Computed values

zinc blende CdS | PBE | bulk modulus 54 GPa; vs measured: CdS (wurtzite, P63mc): bulk modulus = 62 GPa (298 K)
Pt₂Ge (I4/mmm) | PBE | bulk modulus 177 GPa
Ni₂CoFe₂ (I4/mmm) | MACE-MPA-0 (machine-learned potential) | bulk modulus 160 GPa
WTa₃C₄ (Pm-3m) | PBEsol | bulk modulus 356 GPa
ordered ScAl₀.₅Ga₀.₅O₃ (R3) | SevenNet-0 (machine-learned potential) | bulk modulus 178 GPa
SnGe₂CSi₈ (P1) | PET-OMAD-S (machine-learned potential) | bulk modulus 88 GPa
ordered MgS₀.₇₅Te₀.₁₂₅Se₀.₁₂₅ (Pm) | PBEsol | bulk modulus 52 GPa
MoW₂S₆O₃ (Cmmm) | PET-MAD-S 1.6 (machine-learned potential) | bulk modulus 104 GPa
Ta3Ti2C5 (C2/m) | PET-OMAD-S (machine-learned potential) | bulk modulus 272 GPa
ordered AgAl₀.₅In₀.₅W₂O₈ (P2) | PET-MAD-S 1.6+D3(BJ) (machine-learned potential) | bulk modulus 111 GPa
B3C6P2N (P1) | PET-OMAD-S (machine-learned potential) | bulk modulus 283 GPa
Be2Br3Cl (Cm) | PET-OMAD-S+D3(BJ) (machine-learned potential) | bulk modulus 13 GPa